Simulation summary

When the reaction O-H* + TiI4 → O-TiI3* + HI at a full inhibitor layer of (dimethylamino)trimethylsilane (bound by SiMe3(NMe2) + H* → SiC3H9* + C2H7N; 0.7 per nm²) on SiOCH, modeled as methylated amorphous SiO2 with 2.8 Si-CH3 and 1.4 OH per nm² (1.45 nm² supercell, gas pressure 10 Pa) is calculated with transition-state theory on HSE06-D3(BJ)//r2SCAN+rVV10 (remark: not checked against measurements; one patch of a glass that a learned potential made; the slab may have a lower form; with estimated vibrations), the activation energy of the reaction from the adsorbed state, from the local Arrhenius slope at 400 °C is 1.00 eV, the log10 of the rate constant from the adsorbed state in s⁻¹ at 400 °C is 5.8, the log10(k_rev/s⁻¹) at 400 °C is 8.4, the activation energy from the local Arrhenius slope for gaseous product desorption at 400 °C is 0.43 eV, the log10 of the first-order rate constant for desorption of the gaseous product in s⁻¹ at 400 °C is 10.9 and the log10 γ (γ = reaction probability per collision) at 400 °C is -5.5.
We ran transition-state theory on r2SCAN+rVV10 on the reaction Cl* + MoF6 → F* + MoF5Cl on chlorinated m-HfO2(-111) (2.3 terminal Cl/nm², 6.9 bridging Cl/nm²) (1.31 nm² supercell, gas pressure 10 Pa) (remark: this method missed its lab check on sticking probabilities; includes the strain of a crowded layer; the saddle covers only part of the step) and found that its activation energy of the reaction from the adsorbed state, from the local Arrhenius slope at 250 °C is 0.76 eV, its lg(A/s⁻¹) for the forward reaction of the adsorbed reactant, T = 250 °C is 10.3, its log10 of the rate constant from the adsorbed state in s⁻¹ at 250 °C is 3.0, its log10(k_rev/s⁻¹) at 250 °C is 2.7 and its log10 γ (γ = reaction probability per collision) at 250 °C is -10.2.
We ran transition-state theory on rev-vdW-DF2//r2SCAN+rVV10 on the reaction Ru(chd)(CO)3 → Ru(chd)(CO)2* + CO* (Ru(chd)(CO)3 = tricarbonyl(1,3-cyclohexadiene)ruthenium) at a full inhibitor layer of aniline (bound by aniline → C6H6N* + ½ H2; 4.5 per nm²) on clean (100) surface of TiN (1.78 nm² supercell, gas pressure 10 Pa) (remark: not checked against measurements; from a constrained structure, not a true saddle; with estimated vibrations) and found that its activation energy of the reaction from the adsorbed state, from the local Arrhenius slope at 250 °C is 4.75 eV, its log10 of the rate constant from the adsorbed state in s⁻¹ at 250 °C is -34.4 and its log10 γ (γ = reaction probability per collision) at 250 °C is -49.4.
We ran transition-state theory on optB88-vdW//r2SCAN+rVV10 on the reaction Si(NCO)4 → Si(NCO)3* + NCO* on clean Cu(111) (0.88 nm² supercell, gas pressure 10 Pa) (remark: r2SCAN+rVV10 missed its lab check on sticking probabilities; a higher saddle may lie on the way; an unconfirmed saddle) and found that its activation energy of the reaction from the adsorbed state, from the local Arrhenius slope at 250 °C is 1.17 eV, its log10 of the rate constant from the adsorbed state in s⁻¹ at 250 °C is 0.2, its log10(k_rev/s⁻¹) at 250 °C is 2.4 and its base-10 logarithm of the per-site forward rate in s⁻¹ at 250 °C, assuming no reverse reaction is -6.8.
When the reaction Ru(EtCp)2 → C14H17Ru* + H* (by C-H scission; Ru(EtCp)2 = bis(ethylcyclopentadienyl)ruthenium) at a full inhibitor layer of butylsilane (bound by SiH3(nBu) → SiC4H10* + H2; 6.3 per nm²), less one molecule per cell, on bare Ru(0001) (1.57 nm² cell, gas at 10 Pa) is calculated with transition-state theory on rev-vdW-DF2//r2SCAN+rVV10 (remark: not checked against measurements; from a constrained structure, not a true saddle; the reference layer relaxed to a lower form; with estimated vibrations), the activation energy of the reaction from the adsorbed state, from the local Arrhenius slope at 250 °C is 4.69 eV, the log10 of the rate constant from the adsorbed state in s⁻¹ at 250 °C is -32.4 and the log10 γ (γ = reaction probability per collision) at 250 °C is -46.0.